DFT results

Crystal; Method; Volume per atom [Å3/atom]
CuPt-ordered In2PAs; GGA-PBEsol; 26.8